DFT results

We ran r2SCAN on a neutral O-site vacancy (V_O) (site 2 of 2) in lanthanum yttrium oxide (LaY₃O₆) (R3) (30-atom cell, μi = μi(pure element)) and found that its defect formation energy is 6.92 eV.

When neutral Zn on the Sc site (Zn_Sc) in ScPt₂Zn intermetallic (I4/mmm) (32-atom cell, μi = μi(pure element)) is calculated with MACE-MPA-0 (machine-learned potential), the defect formation energy is 1.77 eV.